DFT results

formula  symmetry  functional  near-Fermi-level density of states (DOS, window half-width ≈ 0.2 eV) [states/eV per atom]  mean Fermi velocity ⟨v_F⟩ [10⁵ m/s]
LaZn intermetallic  Imma  AM05  0.831  3.964